When an O atom (bonded to 3 In and 1 Ga; to 2 In and 1 Ga without the defect; 2.06 Å from the defect) at an O vacancy (charge +2; the missing O was bonded to 2 In and 2 Ga; nearest metals In at 2.2 Å, Ga at 2.4 Å, In at 2.5 Å, Ga at 2.6 Å and Ga at 3.4 Å) in amorphous indium-gallium oxide (3:1 In:Ga) is calculated with HSE06 on r2SCAN geometries (remark: such values missed their lab check; a learned potential made the glass; includes a lasting rearrangement of the glass), the quadrupole coupling C_Q of ¹⁷O is 3.61 MHz.

When SiMe2Cl2 adsorbed on bare Si(100), with buckled dimers (p(2×2)) (coverage 0.85 per nm², reacted: split into SiC2H6Cl (on Si) and Cl (on Si), 1 Si-Cl bond opened) is calculated with ωB97M-V//r2SCAN+rVV10 (remark: the same calculation in r2SCAN+rVV10 missed its lab check; other products may be lower), the reactive adsorption energy from the gas (negative if exothermic) is -2.58 eV.